Task: estimate the r²SCAN result for the (101) face of tetragonal AuRh$_{4}$Mg$_{5}$ in No. 123 (outermost layer MgRh, subsurface MgRh and MgAu).
Answer: Mg surface-atom displacement along the outward normal, referenced to the slab center 0.00 Å and Rh surface-atom displacement along the outward normal, referenced to the slab center -0.32 Å

Task: estimate the HSE result for O hopping between interstitial positions in 3C-SiC (q = 0) (remark: r2SCAN's barrier changed by +0.33 eV from the smaller supercell to the larger, so it may not be converged in the cell's size; r2SCAN's value in the smaller cell, where this and the later corrections are taken, differs from the larger cell's by 0.26 eV; this method missed its lab check).
Answer: migration energy E$_{m}$ for 3D transport 3.13 eV

Q: What does r²SCAN give for the (0001) surface of Mo6Fe7 in R-3m (ending in Mo over 3 Fe)?
A: The work function Φ is 3.95 eV.

Task: estimate the HSE result for the (110) face of tetragonal CaC$_{2}$ in No. 139 (outermost layer CaC$_{2}$, subsurface CaC$_{2}$, from the bulk band edges).
Answer: electron affinity χ 3.22 eV

Q: What does r²SCAN give for the (201) face of monoclinic MoV$_{2}$O$_{8}$ in No. 12 (outermost layer a half layer of MoO, subsurface O)?
A: The theoretical forbidden gap width at the crystal surface is 0.00 eV.

Task: estimate the r2SCAN with HSE06 band edges result for a La dopant on a Ba site (LaBa) in orthorhombic ScAgBaS$_{3}$ in No. 62 (under the most favorable growth conditions for the defect).
Answer: defect formation energy at mid-gap 1.13 eV

Q: What does r²SCAN give for the (100) face of monoclinic Zr$_{2}$MnSe$_{4}$ in No. 12 (outermost layer a half layer of Mn, subsurface 2 Se)?
A: The surface energy is 0.52 J m⁻².

Task: estimate the HSE result for an Al–vacancy defect pair (AlSi–VN) in sinoite (Si$_{2}$N$_{2}$O) (remark: Al_Si–v_N(+2) can rearrange into a lower defect; Al_Si–v_N can rearrange into a lower defect; shallow levels aren't counted).
Answer: highest thermodynamically stable charge state 2 e

Q: What does HSE give for the (100) face of monoclinic C$_{13}$H$_{14}$Cl$_{2}$N$_{2}$Zn in No. 11 (outermost layer Cl (out of C$_{2}$Cl), subsurface Cl, ZnH$_{2}$, 2 H, C$_{2}$H$_{2}$, N$_{2}$H$_{2}$, 2 C (out of C$_{2}$Cl) and 2 H, from the bulk band edges)?
A: The ionization potential is 8.45 eV.

Task: estimate the r2SCAN with HSE06 band edges result for a C dopant on an O site (CO) in monoclinic Bi$_{2}$O$_{3}$ in No. 14 (site multiplicity 4, Wyckoff letter e, coordinates 0.22 0.05 0.34) (remark: further charges may be stable).
Answer: charge-state transition level (4+/2-) referenced to the VBM 2.11 eV and charge-state transition level (4+/2-) under the CBM 1.23 eV

Q: What does r2SCAN+rVV10 with HSE06 band edges give for Se vacancy in MgZnTeSe in R3m (in the growth that favours it most)?
A: The formation energy at the VBM for charge state +2 is 0.71 eV, the formation energy at the VBM for charge state +1 is 1.68 eV, the formation energy at the VBM for charge state 0 is 2.13 eV, the formation energy at the VBM for charge state -1 is 4.34 eV and the formation energy at the VBM for charge state -2 is 7.01 eV.

Q: What does r2SCAN with HSE06 band edges give for a S vacancy defect (VS) in tetragonal HgCuAgSiS$_{4}$ in No. 82 (under the most favorable growth conditions for the defect) (remark: further charges may be stable)?
A: The formation energy at the VBM for charge state +2 is 0.65 eV, the formation energy at the VBM for charge state 0 is 1.27 eV, the formation energy at the VBM for charge state -1 is 2.84 eV and the formation energy at the VBM for charge state -2 is 4.56 eV.

Task: estimate the r²SCAN result for the (0001) surface of Ba3Sc4O9 in R-3 (ending in Sc over 3 O).
Answer: Sc surface-atom displacement along the outward normal, referenced to the slab center -0.40 Å

Task: estimate the r²SCAN result for the (0001) face of D019 AlTi$_{3}$ (outermost layer AlTi3, subsurface AlTi3).
Answer: Ti surface-atom displacement along the outward normal, referenced to the slab center -0.09 Å and Al surface-atom displacement along the outward normal, referenced to the slab center 0.06 Å

Q: What does r²SCAN give for the (103) face of tetragonal CoAg$_{2}$Ba$_{2}$O$_{2}$Se$_{2}$ in No. 139 (outermost layer a half layer of OSe$_{2}$, subsurface BaAg)?
A: The E − E$_{VBM}$ of occupied surface states is 0.55 eV and the isotropic part of the surface stress tensor (positive for tension) is -0.9 N/m.

Q: What does r2SCAN+rVV10 give for TiVTe4 in C2/m?
A: The energy cost of exfoliation per unit area (ΔE$_{exf}$) is 22.0 meV Å⁻², the exfoliation energy is 89 meV per atom, the single-layer electronic density of states at the Fermi energy is 0.37 per eV per atom, the monolayer work function is 5.11 eV and the monolayer total magnetic moment is 1.5 μB per formula unit.

Task: estimate the HSE result for a random substitutional alloy of YTi$_{x}$Al$_{1-x}$O$_{3}$ (x = 0.625) in No. 62.
Answer: theoretical band gap E$_{g}$ 2.31 eV

Task: estimate the HSE result for V migration by the interstitial mechanism in MgO in Fm-3m (rock-salt, charge +2, unpaired electrons: 3) (remark: In r2SCAN a form with the displaced host atom further from the guest, or the host further rearranged, lies up to 0.2 eV below the lowest compact form).
Answer: migration barrier for 3D percolation 1.36 eV

Task: estimate the r²SCAN result for orthorhombic FeTaAs in No. 62.
Answer: enthalpy of formation -0.26 eV/atom

Task: estimate the r²SCAN result for a neutral Ge vacancy in Ge(TeO3)2 in P21/c (Ge-rich).
Answer: change in total magnetization 0.0 μB

Q: What does r²SCAN give for the (100) face of monoclinic In$_{4}$Au$_{2}$Ba$_{3}$ in No. 12 (outermost layer a half layer of In, subsurface Ba)?
A: The work function Φ is 2.62 eV.

Q: What does r2SCAN with HSE06 band edges give for a Fe dopant on a Mg site (FeMg) in monoclinic Ga$_{2}$MgBa$_{2}$P$_{4}$ in No. 12 (under the most favorable growth conditions for the defect)?
A: The defect formation energy at mid-gap is 1.14 eV.

Task: estimate the r2SCAN+rVV10 with HSE06 band edges result for a Cr dopant on an In site (CrIn) in zinc-blende InP in No. 216.
Answer: charge-state transition level (+/0) referenced to the VBM 0.43 eV, charge-state transition level (+/0) under the CBM 0.99 eV, charge-state transition level (0/-) referenced to the VBM 1.06 eV and charge-state transition level (0/-) under the CBM 0.36 eV
Measurements on InP (F-43m) find a defect level above the valence band of 0.56 eV (for Cr, donor, substitutional, temperature-dependent Hall effect), a defect level above the valence band of 0.94 eV (for Cr, single acceptor (0/-)) and a defect level below the conduction band of 0.39 eV (for Cr, acceptor, isolated substitutional, temperature-dependent resistivity and Hall).

Task: estimate the HSE result for the (001) face of monoclinic Ba$_{2}$GeTe$_{2}$S$_{2}$ in No. 11 (outermost layer Ba, subsurface Te and 2 S, from the bulk band edges).
Answer: electron affinity χ 2.32 eV

Q: What does r2SCAN with HSE06 band edges give for an Y antisite on the Zr site (YZr) in triclinic Zr$_{3}$Y$_{4}$O$_{12}$ in No. 2 (Wyckoff position 2i (0.15, 0.6, 0.33))?
A: The number of unpaired electrons (q = +1) is 0.00, the number of unpaired electrons (q = 0) is 1 and the number of unpaired electrons (q = -1) is 0.00.

Q: What does r²SCAN give for the (201) face of tetragonal NbHf$_{2}$Si$_{2}$ in No. 127 (outermost layer Si, subsurface Hf)?
A: The work function Φ is 4.29 eV.

Task: estimate the HSE result for the (10-1) face of monoclinic Fe$_{2}$TlS$_{3}$ in No. 11 (outermost layer Tl, subsurface S, from the bulk band edges).
Answer: electron affinity χ 3.79 eV

Task: estimate the r²SCAN result for the (001) surface of ZnRuO4 in P2/c (ending in O over O).
Answer: local magnetic moment of the topmost Ru atoms 0.44 μB

Q: What does r²SCAN give for the (10-11) face of C14 Co$_{2}$Ta in No. 194 (outermost layer a half layer of Co, subsurface 2 Co)?
A: The local magnetic moment of the topmost Co atoms is 1.70 μB.

Q: What does r2SCAN+rVV10 with HSE06 band edges give for a Te vacancy defect (VTe) in chalcopyrite AlCuTe$_{2}$ (under the most favorable growth conditions for the defect) (remark: further charges may be stable)?
A: The defect formation energy at mid-gap is 2.60 eV.

Task: estimate the HSE result for H in an interstitial position (H$_{i}$) in rhombohedral Si$_{5}$O$_{25}$P$_{6}$ in No. 148.
Answer: charge-state transition level (+/-) referenced to the VBM 4.38 eV and charge-state transition level (+/-) under the CBM 3.46 eV

Task: estimate the r2SCAN with HSE06 band edges result for a Li dopant on a Hg site (LiHg) in tetragonal Hg$_{2}$CuBS$_{4}$ in No. 82 (growth environment most conducive to this defect, lattice site 2c (0, 0.5, 0.25)).
Answer: defect formation energy at mid-gap 0.03 eV